rubidium sodium indium bromide Rb<sub>2</sub>NaInBr<sub>4</sub> (P2/m, monoclinic) | r2SCAN meta-GGA | average volume per atom 36.5 Å³/atom
Zr<sub>2</sub>SSe<sub>3</sub> (C2/m, monoclinic) | rVV10 | average volume per atom 25.4 Å³/atom
barium manganese lead germanide Ba<sub>2</sub>Mn<sub>4</sub>PbGe<sub>3</sub> (Amm2, orthorhombic) | r2SCAN meta-GGA (remark: doubtful: it relaxed to a cell whose proportions differ from the given one's by over 8%) | average volume per atom 24.6 Å³/atom
Gd5AsSb4 (I4/mmm) | DFT (PBEsol) | average volume per atom 28.4 Å³/atom
nickel tungsten fluoride NiWF<sub>6</sub> (R-3, rhombohedral) | r2SCAN+rVV10 | average volume per atom 12.2 Å³/atom
CuIn<sub>4</sub>P<sub>4</sub>Se (R3m, rhombohedral) | MACE-MPA-0 (machine-learned potential) | average volume per atom 25.6 Å³/atom
TiMo<sub>2</sub>Cu intermetallic (F-43m, cubic) | DFT (PBEsol) | average volume per atom 14.5 Å³/atom
NaIrTe2 (R3m) | DFT (PBEsol) | average volume per atom 25.7 Å³/atom